## 1L AlS (GaSe type) on polar 1L Ga₂S₃ (α-In₂Se₃ type), 1×1 on 1×1 cells, the polar layer strained to fit, as the polar layer's dipole switches from away from GaSe-type AlS to toward it
rev-vdW-DF2 results
remark: not checked against measurements
energy change ΔE: 0.61 meV Å⁻²
electrostatic potential step change, top minus bottom vacuum: 2.826 V
change in the conduction band offset (GaSe-type AlS's edge minus the polar layer's): -1.466 eV
change in the mean electrostatic potential at GaSe-type AlS's atoms relative to the polar layer's: 1.384 V

## O_i in amorphous InGaZnO₄ with a low mass density of 5.24 g/cm³, at a site where it rests at charge 0 as a peroxide ion, with O bonded to Zn at 1.96 Å, Zn at 2.10 Å, In at 2.23 Å, and O bonded to Zn at 2.01 Å, In at 2.32 Å
DD-PBE0 results
remark: a learned potential made the glass; not checked against measurements, and a related check on crystals missed; a single hole may be bound too weakly; one site in one model; a lower form exists
effective Hubbard correlation energy U of the defect: -0.79 eV

## a-GeSe₂, one CO molecule
rev-vdW-DF2 on r2SCAN+rVV10 geometries results
remark: not checked against measurements; a learned potential made the glass; in some cells a lower path may be missing, or one of the path's saddles is unconfirmed, so the barrier may be too low, or what the saddle joins is unconfirmed, or the top is approximate, as no saddle converged
median permeation barrier over 5 cells (highest point on the lowest-barrier path through the glass, relative to the free gas): 0.55 eV

## cubic boron nitride, missing boron atom neighboring carbon at the boron position (v_B–C_B), charge +1, Cs symmetry, atom: the defect's C, with 4 N as neighbours
HSE06 at r2SCAN's lattice results
largest wavenumber from the one-atom partial Hessian (rest of the lattice frozen): 980 cm^-1